Simulation summary

crystal  case  method  remark  result
substitutional Mg on the Ta site in amorphous TaN  averaged over the different sites  PBEsol on r²SCAN geometries  not checked against measurements; a learned potential made the glass; only 2 sites gave a value; sites were chosen for an easy hop of the host's atom  E_bind to an adjacent Ta vacancy (> 0 for attraction) 0.47 eV; ΔEa vs Ta self-diffusion, vacancy hop (barrier difference − binding) -2.14 eV
substitutional Mo on the Ta site in amorphous Ru50Ta50  averaged over the different sites  RPBE on r²SCAN geometries  not checked against measurements; a learned potential made the glass; only 2 sites gave a value; sites were chosen for an easy hop of the host's atom  E_bind to an adjacent Ta vacancy (> 0 for attraction) -0.06 eV; activation barrier for a jump into an adjacent vacant Ta site 1.01 eV
substitutional Al on the Ta site in amorphous Ta75Si25  averaged over the different sites  PBEsol on r²SCAN geometries  not checked against measurements; a learned potential made the glass; sites were chosen for an easy hop of the host's atom  E_bind to an adjacent Ta vacancy (> 0 for attraction) 0.06 eV; activation barrier for a jump into an adjacent vacant Ta site 0.31 eV; ΔEa vs Ta self-diffusion, vacancy hop (barrier difference − binding) -0.19 eV
substitutional V on the Ta site in amorphous Ta36Si14N50  averaged over the different sites  PBEsol on r²SCAN geometries  not checked against measurements; a learned potential made the glass; only 1 site gave a value; sites were chosen for an easy hop of the host's atom  E_bind to an adjacent Ta vacancy (> 0 for attraction) -0.70 eV; activation barrier for a jump into an adjacent vacant Ta site 0.95 eV; ΔEa vs Ta self-diffusion, vacancy hop (barrier difference − binding) 0.66 eV